First-principles data

compound & system & theory & remark & thermochemical threshold energy at 0 K [eV] \\
\hline
gas-phase CO⁺ formation via e⁻ + Rh(CO)2(NO) → Rh(CO)(NO) + CO⁺ + 2e⁻ & - & PBE0-D3(BJ)//ωB97X-D3(BJ) & not checked against measurements & 15.21 \\
gas-phase dissociative ionization e⁻ + InMeBr2 → InBr2⁺ + CH3 + 2 e⁻ & - & ωB97M-V//ωB97X-D3(BJ) & not checked against measurements & 10.43 \\
the gas-phase dissociative ionization e⁻ + Lu(OH)2 → Lu(OH)⁺ + OH + 2 e⁻ & - & CCSD(T)//ωB97X-D3(BJ) & not checked against measurements & 11.09 \\
SiH3⁻ formation from gaseous Y(SiH3)Cl2 by electron-induced ion-pair dissociation, leaving YCl2⁺ & - & r2SCAN-D4//ωB97X-D3(BJ) & not checked against measurements & 7.55 \\
gas-phase EI fragmentation pathway MoF2Cl3 + e⁻ → MoFCl3 + F⁺ + 2e⁻ & - & ωB97M-V//ωB97X-D3(BJ) & not checked against measurements & 20.84 \\
gas-phase negative ion formation via e⁻ + FeF2(CO) → FeF(CO) + F⁻ & - & ωB97M-V//ωB97X-D3(BJ) & not checked against measurements & 1.67 \\
the gas-phase dissociative ionization e⁻ + MoO2EtCl → MoO2Et + Cl⁺ + 2 e⁻ & - & ωB97M-V//ωB97X-D3(BJ) & not checked against measurements & 17.21 \\
gas-phase ion-pair formation e⁻ + Ir(C5Me5)(C2H4) → Ir(C2H4)⁺ + C5Me5⁻ + e⁻ & - & ωB97M-V//ωB97X-D3(BJ) & not checked against measurements & 10.22 \\
gas-phase ion-pair dissociation e⁻ + SiOI → SiO⁺ + I⁻ + e⁻ & - & r2SCAN-D4//ωB97X-D3(BJ) & not checked against measurements & 9.25 \\
gas-phase dissociative electron attachment e⁻ + tBuCOOH → (CH3)3CCO⁻ + OH & parent molecule: pivalic acid & ωB97M-V//ωB97X-D3(BJ) & not checked against measurements & 4.12 \\
F-loss channel forming CH2F⁻ in DEA to gaseous CH2F2 & - & r2SCAN-D4//ωB97X-D3(BJ) & not checked against measurements & 4.94 \\
Cl-loss channel forming SnF2Cl⁻ in DEA to gaseous SnF2Cl2 & - & PBE0-D3(BJ)//ωB97X-D3(BJ) & not checked against measurements & -0.52 \\
gas-phase dissociative electron attachment e⁻ + PtMe(cod) → Pt(cod) + CH3⁻ & cod: 1,5-cyclooctadiene & PBE0-D3(BJ)//ωB97X-D3(BJ) & not checked against measurements & 2.78 \\
gas-phase NH3⁺ formation via e⁻ + Fe(CO)4(NH3) → Fe(CO)4 + NH3⁺ + 2e⁻ & - & B2GP-PLYP-D3(BJ)//ωB97X-D3(BJ) & not checked against measurements; the double hybrid and the other functionals disagree; a ground state's spin is unsure; spin-contaminated & 12.33 \\
appearance of Cd⁺ from gas-phase CdBr under electron impact (co-products: Br + 2 e⁻) & - & CCSD(T)//ωB97X-D3(BJ) & not checked against measurements & 10.33 \\
gas-phase negative ion formation via e⁻ + SnBrI3 → SnI3 + Br⁻ & - & r2SCAN-D4//ωB97X-D3(BJ) & not checked against measurements & -0.53 \\
the gas-phase ion-pair formation e⁻ + B(OiPr)2 → B(OiPr)⁺ + OiPr⁻ + e⁻ & - & ωB97M-V//ωB97X-D3(BJ) & not checked against measurements & 10.44 \\
gas-phase negative ion formation via e⁻ + CHCl2I → CHClI + Cl⁻ & - & B2GP-PLYP-D3(BJ)//ωB97X-D3(BJ) & not checked against measurements & -0.45 \\
the gas-phase ion-pair formation e⁻ + Sn(CH2Ph)Cl3 → SnCl3⁻ + CH2Ph⁺ + e⁻ & - & B2GP-PLYP-D3(BJ)//ωB97X-D3(BJ) & not checked against measurements & 5.46 \\
the gas-phase ion-pair formation e⁻ + In(MeCp)Me → In(MeCp)⁺ + CH3⁻ + e⁻ & - & r2SCAN-D4//ωB97X-D3(BJ) & not checked against measurements; a structure keeps a stray imaginary mode & 7.82 \\
gas-phase dissociative ionization e⁻ + SiHMe(OEt)2 → SiMe(OEt)2 + H⁺ + 2 e⁻ & - & PBE0-D3(BJ)//ωB97X-D3(BJ) & not checked against measurements & 17.47 \\
the gas-phase dissociative electron attachment e⁻ + AlOBr → AlBr + O⁻ & - & ωB97M-V//ωB97X-D3(BJ) & not checked against measurements & 2.73 \\
the gas-phase dissociative ionization e⁻ + TMDSO → (CH3)2SiHOSiH(CH2)CH3 + H⁺ + 2 e⁻ & parent molecule: 1,1,3,3-tetramethyldisiloxane & ωB97M-V//ωB97X-D3(BJ) & not checked against measurements & 17.77 \\
gas-phase EI fragmentation pathway PF3 + e⁻ → PF2 + F⁺ + 2e⁻ & - & PBE0-D3(BJ)//ωB97X-D3(BJ) & not checked against measurements & 22.85 \\
the gas-phase dissociative electron attachment e⁻ + ZnCl2(NHMe2) → ZnCl2⁻ + HNMe2 & - & ωB97M-V//ωB97X-D3(BJ) & not checked against measurements & -0.05 \\
gas-phase dissociative ionization e⁻ + Zr(CF3)(OMe)3 → Zr(OMe)3⁺ + CF3 + 2 e⁻ & - & B2GP-PLYP-D3(BJ)//ωB97X-D3(BJ) & not checked against measurements & 9.07 \\
gas-phase dissociative ionization e⁻ + GaCl3(OMe2) → GaCl2(OMe2)⁺ + Cl + 2 e⁻ & - & B2GP-PLYP-D3(BJ)//ωB97X-D3(BJ) & not checked against measurements & 10.93 \\
gas-phase ion-pair formation e⁻ + Si(nPr)F3 → Si(nPr)F2⁺ + F⁻ + e⁻ & - & ωB97M-V//ωB97X-D3(BJ) & not checked against measurements & 10.75 \\
gas-phase dissociative ionization e⁻ + HCOOMe → CH2OCHO + H⁺ + 2 e⁻ & parent molecule: methyl formate & B2GP-PLYP-D3(BJ)//ωB97X-D3(BJ) & this method's mean absolute error is over its lab check's limit & 17.71 \\
the gas-phase dissociative ionization e⁻ + GaH3(PMe3) → GaH2(PMe3)⁺ + H + 2 e⁻ & - & CCSD(T)//ωB97X-D3(BJ) & not checked against measurements & 8.73 \\
the gas-phase dissociative electron attachment e⁻ + Sn(OH)(Me-amd) → Sn(OH)⁻ + Me-amd & Me-amd: N,N'-dimethylacetamidinato & r2SCAN-D4//ωB97X-D3(BJ) & not checked against measurements & 2.39 \\
gas-phase EI fragmentation pathway NHF + e⁻ → NF + H⁺ + 2e⁻ & - & CCSD(T)//ωB97X-D3(BJ) & not checked against measurements & 16.75 \\